Computed values

Within r2SCAN molecular dynamics, the recoil ejection of N from the surface of bare cubic TaN(100) (kick 25° from the outward normal at a random open azimuth to the N atom, which has 5 N-Ta bonds to the surface and is outermost, 0.77 nm² cell at 0 K, one trajectory after a recoil of 10.02 eV) is found to have a net upward shift of the nitrogen atom 73.92 fs into the trajectory of 3.50 angstrom.